Task: estimate the transition-state theory on RPBE//r²SCAN+rVV10 result for the reaction O-AlMe(OiPr)* + O3 → O-Al(OiPr)(CH2-OOOH)* (oxidant's insertion; following O-H* + AlMe2(OiPr) → O-AlMe(OiPr)* + CH4; the grafted Al is bonded to one O and one OH of the surface) on α-cristobalite SiO2(101) with 4.9 single Si-OH groups per nm² (1.63 nm² slab cell) (remark: not checked against measurements; one determinant describes ozone poorly).
Answer: log10 of the gas-surface reaction rate in s⁻¹ per free site at a reactant gas pressure of 1 Torr and 100 °C -9.1, log10 of the gas-surface reaction rate in s⁻¹ per free site at a reactant gas pressure of 1 Torr and 200 °C -6.8, log10 of the gas-surface reaction rate in s⁻¹ per free site at a reactant gas pressure of 1 Torr and 300 °C -5.2 and log10 of the gas-surface reaction rate in s⁻¹ per free site at a reactant gas pressure of 1 Torr and 400 °C -4.1